Computed values

According to optB86b-vdW, a SnSSe (S-Sn-Se from the bottom) on ZrS2 bilayer in AbC BcA stacking (registry given bottom first, anions in caps, strained to a shared lattice constant a) (remark: not checked against measurements) has an electrostatic potential step (vacuum above minus below) of 261.5 mV, an interlayer shear mode of rigid layers of 14.0 cm-1 and an interlayer breathing mode of rigid layers of 33.9 cm-1.
At the rev-vdW-DF2 level, a bilayer of PtSSe (S-Pt-Se from the bottom) on SnS2 in AbC AbC stacking (sites lettered from the bottom, anions in capitals, strained to a common lattice) (remark: not checked against measurements) shows an electrostatic potential step (vacuum above minus below) of 550.8 mV, an interlayer shear mode of rigid layers of 23.6 cm-1 and an interlayer breathing mode of rigid layers of 29.2 cm-1.
According to rev-vdW-DF2, a parallel bilayer of CdI2-type ZnBr2 on SnSe2 in AbC AbC stacking (sites lettered from the bottom, anions in capitals, strained to a common lattice) (remark: not checked against measurements) has an electrostatic potential step (vacuum above minus below) of 114.5 mV, an interlayer shear mode of rigid layers of 14.7 cm-1 and an interlayer breathing mode of rigid layers of 27.1 cm-1.
According to rev-vdW-DF2, a bilayer of PtSSe (S-Pt-Se from the bottom) on GaS midway between AbbA BcA and AbbA CaB stacking (registry given bottom first, anions in caps, strained to a shared lattice constant a) (remark: not checked against measurements) has an electrostatic potential step (vacuum above minus below) of 540.2 mV.
According to HSE06-D3(BJ) on r²SCAN+rVV10 geometries, a bilayer of GaSe-type Ga2SSe (Se-Ga-Ga-S from the bottom) on GaS in AbbA AbbA stacking (registry given bottom first, anions in caps, strained to a shared lattice constant a) (remark: not checked against measurements) has an electrostatic potential step (vacuum above minus below) of -233.1 mV.
At the rev-vdW-DF2 level, a bilayer of H-WSTe (S-W-Te from the bottom) midway between AbA BaB and AbA CbC stacking (site order: bottom to top, uppercase = anion) (remark: not checked against measurements; rough, as the gap is nearly or fully closed) shows an electrostatic potential step (vacuum above minus below) of 2575.9 mV.
According to rev-vdW-DF2, a bilayer of GaSe-type GaInS2 (S-Ga-In-S from the bottom) on HfSe2 in AbC BccB stacking (registry given bottom first, anions in caps, strained to a shared lattice constant a) (remark: not checked against measurements) has an electrostatic potential step (vacuum above minus below) of -360.5 mV, an interlayer shear mode of rigid layers of 11.0 cm-1 and an interlayer breathing mode of rigid layers of 27.5 cm-1.
According to optB86b-vdW, SnSSe (S-Sn-Se from the top) on GaSe in the AbbA AcB stacking (registry given bottom first, anions in caps, strained to a shared lattice constant a) (remark: not checked against measurements) has an electrostatic potential step (vacuum above minus below) of -386.7 mV.